With SevenNet-0 (machine-learned potential), we obtain for the neutral Si vacancy (site 2 of 3) in GeSi5C5Sn (P2, monoclinic) (24-atom supercell, referenced to the pure elements) a formation energy E_f of 0.7 eV.
With BLYP, we obtain for the neutral Se vacancy (next to 1 Ga and 2 In) in a sheet of InGa3Se3S (32-atom supercell, referenced to the pure elements) (remark: doubtful: it includes the strain energy of another functional's geometry) a formation energy E_f of 1.0 eV.
Calculations on a neutral Mn vacancy (next to 3 Ge, 10 Mn and 2 Si) in Mn10Ge3Si3 (P-62m) (32-atom cell, from the pure elements) with DFT (PBEsol) yield a formation energy E_f of 0.6 eV.
With r2SCAN+SOC, we obtain for a neutral H interstitial in RuPt4 (I4/m) (30-atom cell, Pt-rich) (remark: doubtful: it includes the strain energy of another functional's geometry) a formation energy E_f of 0.7 eV.
Calculations on the neutral Ni vacancy (site 2 of 4) in Ni9Zn2Sb (P4/mmm, tetragonal) (48-atom supercell, referenced to the pure elements) with DFT (PBEsol) yield a formation energy E_f of 1.5 eV.
Calculations on a neutral Se vacancy (5-fold site) in SrCuBiSe3 (P-1) (36-atom cell, from the pure elements) with r2SCAN meta-GGA yield a formation energy E_f of 2.3 eV.
Calculations on the neutral Rb vacancy (4-fold site) in Rb3NiO2 (P41212, tetragonal) (24-atom supercell, referenced to the pure elements) with DFT (PBEsol) yield a formation energy E_f of 0.3 eV.
With DFT (PBEsol), we obtain for the neutral Hf vacancy in Hf4NiSi (I422, tetragonal) (24-atom supercell, referenced to the pure elements) a formation energy E_f of 3.3 eV.
Calculations on a neutral Pt vacancy in CoPt2Al4 (R-3m) (28-atom cell, from the pure elements) with r2SCAN meta-GGA yield a formation energy E_f of 3.7 eV.
Calculations on the neutral Fe vacancy (site 2 of 2) in Fe2CoPt (I-4m2, tetragonal) (36-atom supercell, referenced to the pure elements) with r2SCAN+rVV10 (remark: doubtful: it includes the strain energy of another functional's geometry) yield a formation energy E_f of 1.5 eV.
With optB88-vdW, we obtain for the neutral Te vacancy (site 2 of 8) in CdHgZn6Te8 (Cm, monoclinic) (32-atom supercell, referenced to the pure elements) (remark: doubtful: it includes the strain energy of another functional's geometry) a formation energy E_f of 2.6 eV.
Calculations on a neutral native As interstitial in TlMnAsI6 (P312, trigonal) (27-atom supercell, referenced to the pure elements) with r2SCAN+rVV10 (remark: doubtful: it includes the strain energy of another functional's geometry) yield a formation energy E_f of 0.9 eV.
Calculations on a neutral Al antisite on the Y site (next to 1 Al and 7 Zn) in Y6Zn5Al (Cmmm, orthorhombic) (36-atom supercell, referenced to the pure elements) with PET-OMAD-S (machine-learned potential) yield a formation energy E_f of 0.6 eV.
With r2SCAN meta-GGA, we obtain for neutral B at an interstitial site in D019 Co3Pt (P63/mmc, hexagonal) (24-atom supercell, referenced to the pure elements) (remark: doubtful: it includes the strain energy of another functional's geometry) a formation energy E_f of 1.5 eV.
With HSE06 hybrid DFT, we obtain for the neutral Zr vacancy in HfZrBi (I4mm, tetragonal) (27-atom supercell, referenced to the pure elements) (remark: doubtful: it includes the strain energy of another functional's geometry) a formation energy E_f of 1.8 eV.
Calculations on the neutral Sc vacancy (site 4 of 4) in ordered Sc0.875Ga0.125N (C2/m, monoclinic) (32-atom supercell, referenced to the pure elements) with r2SCAN meta-GGA yield a formation energy E_f of 9.9 eV.
With BEEF-vdW, we obtain for neutral O at an interstitial site in CoPdSb2 (P-3m1, trigonal) (36-atom supercell, referenced to the pure elements) (remark: doubtful: it includes the strain energy of another functional's geometry) a formation energy E_f of 0.7 eV.
With DFT (PBEsol), we obtain for the neutral S vacancy (6-fold site) in La6YS8 (I4/mmm, tetragonal) (30-atom supercell, referenced to the pure elements) a formation energy E_f of 5.0 eV.
With PET-OMat-S (machine-learned potential), we obtain for a neutral Ca antisite on the Au site (5-fold site) in Ca2Au3InGa4 (P-4m2, tetragonal) (30-atom supercell, referenced to the pure elements) a formation energy E_f of 1.8 eV.
With SevenNet-0 (machine-learned potential), we obtain for a neutral Se vacancy (4-fold site) in La2Se3 (P21/m) (30-atom cell, Se-rich) a formation energy E_f of 2.3 eV.
With r2SCAN+D3(BJ)-ATM, we obtain for a neutral F vacancy (site 3 of 4) in KSb4F13 (I-4) (36-atom cell, from the pure elements) (remark: doubtful: it includes the strain energy of another functional's geometry) a formation energy E_f of 4.8 eV.
With r2SCAN meta-GGA, we obtain for a neutral Ge vacancy (site 10 of 13) in SnGe13C2 (Cm) (48-atom cell, from the pure elements) a formation energy E_f of -1.0 eV.
With r2SCAN+D3(BJ), we obtain for the neutral Sb vacancy (site 5 of 6) in In7AsSb6 (R3m, rhombohedral) (42-atom supercell, referenced to the pure elements) (remark: doubtful: it includes the strain energy of another functional's geometry) a formation energy E_f of 2.8 eV.
With PET-OMat-S (machine-learned potential), we obtain for neutral B at an interstitial site in YCu11Zn (P-1, triclinic) (26-atom supercell, referenced to the pure elements) a formation energy E_f of 1.1 eV.
With r2SCAN meta-GGA, we obtain for neutral H at an interstitial site in La3Y5S8 (R-3m, rhombohedral) (32-atom supercell, referenced to the pure elements) a formation energy E_f of -0.1 eV.
Calculations on the neutral S vacancy (site 1 of 8) in ordered Hg0.125Zn0.875S (Cm, monoclinic) (32-atom supercell, referenced to the pure elements) with r2SCAN+D3(BJ)-ATM+SOC (remark: doubtful: it includes the strain energy of another functional's geometry) yield a formation energy E_f of 4.4 eV.
Calculations on a neutral B interstitial in Pd3Cu13 (Amm2) (32-atom cell, Pd-rich) with r2SCAN meta-GGA yield a formation energy E_f of 0.9 eV.
Calculations on the neutral Sn vacancy (site 5 of 6) in Si7GeSn6 (Imm2, orthorhombic) (28-atom supercell, referenced to the pure elements) with MS1 (remark: doubtful: it includes the strain energy of another functional's geometry) yield a formation energy E_f of 1.5 eV.
With PET-OMat-S+D3(BJ) (machine-learned potential), we obtain for the neutral Mg vacancy in MgCd2ZnO4 (P1, triclinic) (32-atom supercell, referenced to the pure elements) a formation energy E_f of 8.5 eV.
With DFT-LDA, we obtain for a neutral Ge-on-Pd antisite (site 3 of 3) in RuPd5GeSi2 (Amm2) (36-atom cell, from the pure elements) (remark: doubtful: it includes the strain energy of another functional's geometry) a formation energy E_f of 0.3 eV.
Calculations on a neutral Ti antisite on the Al site (site 4 of 6) in TiNbW2Al12 (Pmmm, orthorhombic) (32-atom supercell, referenced to the pure elements) with r2SCAN meta-GGA yield a formation energy E_f of 0.5 eV.
With DFT (PBEsol), we obtain for the neutral Ru vacancy (next to 4 Al, 2 Nb and 2 Ti) in Ti2NbRu6Al3 (C2/m, monoclinic) (24-atom supercell, referenced to the pure elements) a formation energy E_f of 2.4 eV.